Crystal  Space group  System  Functional  Remark  Result
MgRhZn  I4/mmm  (001) surface plane, 6.8 Å thick film  r²SCAN-L  doubtful: it includes the strain energy of another functional's geometry  surface energy per unit area 0.75 J m-2
Sr2Pb  Pnma  (001) surface plane, 5.0 Å thick film  r²SCAN  -  mean nearest-neighbour (NN) spacing 3.245 angstrom; distance between the top and bottom atomic planes of the slab 2.825 angstrom; shortest interatomic contact 3.245 angstrom
SrMg2Rh  Cmcm  (001) surface plane, 16.0 Å thick film  PET-OMAD-S (machine-learned potential)  -  surface energy per unit area 0.77 J m-2
Ni5GeS2  I4/mmm  freestanding sheet, layer count 2  HISS  -  work function Φ 5.79 eV
La2CoCuC  P4/mmm  point defect Co_i^×, supercell size: 30 atoms, reference: pure elements  SOGGA11  doubtful: it includes the strain energy of another functional's geometry  formation enthalpy 0.31 eV
NbAu4Ag  P4/mmm  point defect V_Au^× (next to 8 Au and 4 Nb), 24 atoms per supercell  HSE  -  average DOS within approximately ±0.4 eV of the Fermi level 0.435 states/eV per atom
VW3Cr4  P4/mmm  (110) surface plane, 10.5 Å thick film  r²SCAN  -  mean nearest-neighbour (NN) spacing 2.515 angstrom; distance between the top and bottom atomic planes of the slab 8.433 angstrom; shortest interatomic contact 2.443 angstrom
Nb4Mo5  P-3m1  point defect W_Nb (next to 8 Mo and 6 Nb), 1 out of 16  r²SCAN  -  cell parameter a 4.524 angstrom; c 8.387 angstrom; ⟨d⟩ from the doped site to its 14 NNs 2.952 angstrom; ΔV_atom/V_atom -0.362 %